Calculated properties

Q: What does ωB97M-V//r²SCAN+rVV10 give for the reaction C6H6O3P* + H* → PhPO3H2 at a full inhibitor layer of phenylphosphonic acid (bound by PhPO3H2 + OH* → PC6H6O3* + H2O; 3.6 per nm²) on non-crystalline Al₂O₃ with 7.2 surface OH groups per square nanometer (supercell area of 1.11 nm²) (remark: r2SCAN+rVV10 missed its lab check on layers' densities and losses; one patch of a glass that a learned potential made; the saddle may be that of another motion; the slab has a lower form)?
A: The activation energy barrier is 1.67 eV.

Q: What does r²SCAN+rVV10 give for the reaction H* + H* → H2(g) (recombinative desorption) at neighbouring atoms of two dimers in one row (Si-H and Si-H) on H-covered Si₀.₇₅Ge₀.₂₅(001)-2×1 (surface supercell of 2.41 nm²) (remark: this method missed its lab check on barriers; one random arrangement of the alloy)?
A: The reaction barrier is 2.35 eV, the ΔE‡_rev (adsorbed products) is 0.06 eV and the overall barrier height, largest energy difference between any state and a later, higher one, counting desorption is 2.35 eV.

Task: estimate the RPBE//r²SCAN+rVV10 result for the etch step HF(g) → F (on 1 Ru) + H (on 1 O) (HF splitting its H-F bond, starting over Ru and O) on Ru(0001), with a quarter layer of O in hcp hollows (2×2) (1.01 nm² cell) (remark: not checked against measurements).
Answer: forward activation barrier starting from the adsorbed reactant 0.30 eV, energy of the transition state relative to the isolated reactants 0.28 eV and Eb,rev 0.18 eV

Q: What does optB88-vdW//r²SCAN+rVV10 give for the reaction Ru(C5H5)(C5H4)* + H2 → RuH(C5H4)* + CpH on Cu2O(100) with 5.6 bridging OH per nm² (a model of copper's native oxide), carrying the product of RuCp2 → C10H9Ru* + H* (by C-H scission, and then H2O leaves to the gas, taking the surface's OH with it) (1.43 nm² cell) (remark: not checked against measurements; the precursor's own reaction is doubtful)?
A: The ETS − EIS, with the adsorbed state as initial state (IS) is 1.59 eV, the apparent barrier (transition state vs. separated reactants) is 1.48 eV, the adsorbed-product state energy with respect to the isolated reactants is 1.25 eV, the E(separated products) − E(separated reactants) is 2.41 eV and the energy required to desorb the gaseous product is 1.16 eV.

Q: What does RPBE//r²SCAN+rVV10 give for the reaction H* + H* → H2(g) (recombinative desorption) at the two atoms of one dimer (Si-H and Si-H) on otherwise clean Ge(001)-(2×1) with a Si top layer (surface supercell of 2.56 nm²) (remark: r2SCAN+rVV10 missed its lab check on barriers)?
A: The reaction barrier is 2.28 eV and the ΔE‡_rev (adsorbed products) is 0.63 eV.

Q: What does HSE06-D3(BJ)//r²SCAN+rVV10 give for the reaction C3H9Si* + H2O → C3H10OSi + H* at a full inhibitor layer of (dimethylamino)trimethylsilane (bound by SiMe3(NMe2) + H* → SiC3H9* + C2H7N; 2.8 per nm²) on non-crystalline SiO₂ with 4.1 surface OH groups per square nanometer (supercell area of 1.45 nm²) (remark: r2SCAN+rVV10 missed its lab check on layers' densities and losses; one patch of a glass that a learned potential made; the slab has a lower form)?
A: The ETS − EIS, with the adsorbed state as initial state (IS) is 1.77 eV, the apparent barrier (transition state vs. separated reactants) is 1.27 eV, the adsorbed-product state energy with respect to the isolated reactants is -0.10 eV, the E(separated products) − E(separated reactants) is 0.46 eV and the energy required to desorb the gaseous product is 0.55 eV.

Q: What does r²SCAN+rVV10 give for the reaction [C2H3O2]* + Mo(C6H6)2 → [C2H3O2]Mo(C6H6)* + C6H6 at a full inhibitor layer of acetic acid (bound by AcOH → C2H3O2* + ½ H2; 7.4 per nm²), less one molecule per cell, on bare W(110) surface (supercell area of 1.48 nm²) (remark: not checked against measurements; a lower path may exist; from a constrained structure, not a true saddle; the top may be a constrained point on the way into the layer; the true top may be higher)?
A: The ETS − EIS, with the adsorbed state as initial state (IS) is 3.06 eV.

Task: estimate the rev-vdW-DF2//r²SCAN+rVV10 result for the reaction O-H* + MoCp2H2 → O-MoH(C5H5)2* + H2 (MoCp2H2 = bis(cyclopentadienyl)dihydridomolybdenum) on TiN(111), with a full layer of O in the places of the next N, and H on one O in three (0.93 nm² cell) (remark: r2SCAN+rVV10 missed its lab check on barriers; from a constrained structure, not a true saddle).
Answer: ETS − EIS, with the adsorbed state as initial state (IS) 1.20 eV and apparent barrier (transition state vs. separated reactants) 0.23 eV

Task: estimate the HSE06-D3(BJ)//r²SCAN+rVV10 result for the reaction butanal → butanal* (bound by its C and its O) on amorphous HfO2 with 6.7 OH per nm² (1.19 nm² cell) (remark: r2SCAN+rVV10 missed its lab check on barriers; one patch of a glass that a learned potential made).
Answer: ETS − EIS, with the adsorbed state as initial state (IS) 0.43 eV and apparent barrier (transition state vs. separated reactants) -0.80 eV

Q: What does RPBE//r²SCAN+rVV10 give for the etch step *ZnF + HF(g) → *ZnF-F + H (on 1 O) (HF splitting its H-F bond) on fluorinated wurtzite ZnO(0001), with 5.6 bridging F per nm² (initial-state bond distances from one O at the site to Zn: 1.93, 1.93, 1.93 and 1.98 Å, surface cell of 1.08 nm²) (remark: not checked against measurements; a barrierless path may exist; the polar slab has an unscreened field)?
A: The E(TS) − E(adsorbed reactants) is 1.41 eV, the E(TS) − E(separated reactants) is 0.83 eV and the Ea (reverse) is 0.65 eV.

Q: What does HSE06-D3(BJ)//r²SCAN+rVV10 give for the reaction N-H* + N-AlMeCl* → (N)2AlCl* + CH4 (later ligand exchange; following N-H* + AlMe2Cl → N-AlMeCl* + CH4; the grafted Al is bonded to one N and one NH2 of the surface) on AlN(10-10), with one NH2 on each top Al and one H on each top N (0.93 nm² cell) (remark: r2SCAN+rVV10 missed its lab check on barriers; may be largely strain)?
A: The reaction barrier is 1.71 eV and the ΔE‡_rev (adsorbed products) is 1.19 eV.

Task: estimate the ωB97M-V//r²SCAN+rVV10 result for the reaction HfCp2Cl2 → Hf(C5H5)2Cl* + Cl* (HfCp2Cl2 = dichlorobis(cyclopentadienyl)hafnium) on non-crystalline Ta₂O₅ with 4.7 surface OH groups per square nanometer (supercell area of 1.27 nm²) (remark: r2SCAN+rVV10 missed its lab check on barriers; one patch of a glass that a learned potential made; the slab has a lower form).
Answer: ETS − EIS, with the adsorbed state as initial state (IS) 0.49 eV and apparent barrier (transition state vs. separated reactants) -1.11 eV